DFT results

1. ZrTaC₂ (space group No. 123), biaxial ε∥ = +1.6%, (001) plane: PET-MAD-S 1.6 (machine-learned potential) cell volume per atom 12 A^3/atom
2. TaMo3S8 (space group Imm2), +1.5% biaxial strain in the (010) plane: rev-vdW-DF2 cell volume per atom 19 A^3/atom